According to r²SCAN, Mo substituting for Rh at the Σ3 (112)[1-10] symmetric tilt grain boundary in CsCl-type RhAl (substituting on the most open Rh site, one solute atom per 0.87 nm²) (remark: not checked against measurements) has a segregation energy from a substitutional site in bulk RhAl (negative if bound) of -0.26 eV.